Ag2Pb5Cl12 (C2/m) by r2SCAN+rVV10 => EFG tensor eigenvalue V_zz for Ag -3.09 ×10²¹ V/m², asymmetry parameter of the electric field gradient at Ag 0.27
MgIr2Al (P4/mmm) by r2SCAN meta-GGA => EFG tensor eigenvalue V_zz for Mg 0.28 ×10²¹ V/m², asymmetry parameter of the electric field gradient at Mg 0.00, size of the Mg NMR quadrupolar coupling C_Q 1.36 MHz, highest Mg NQR frequency 0.409 MHz, EFG tensor eigenvalue V_zz for Al -0.45 ×10²¹ V/m², asymmetry parameter of the electric field gradient at Al 0.00
CoH₈Li₂Pr (P3̄m1, No. 164) by r2SCAN meta-GGA => EFG tensor eigenvalue V_zz for Li 0.042 ×10²¹ V/m², asymmetry parameter of the electric field gradient at Li 0.00, size of the Li NMR quadrupolar coupling C_Q 0.040 MHz, highest Li NQR frequency 0.020 MHz, EFG tensor eigenvalue V_zz for Co 2.57 ×10²¹ V/m², asymmetry parameter of the electric field gradient at Co 0.00
CuFS (P1̄, No. 2) by r2SCAN meta-GGA => EFG tensor eigenvalue V_zz for S 18.0 ×10²¹ V/m², asymmetry parameter of the electric field gradient at S 0.14, size of the S NMR quadrupolar coupling C_Q 30.1 MHz, highest S NQR frequency 15.1 MHz, EFG tensor eigenvalue V_zz for F 11.1 ×10²¹ V/m², asymmetry parameter of the electric field gradient at F 0.47